First-principles data

- CuInSeS (space group No. 9): r²SCAN volume per atom 22.8 A^3/atom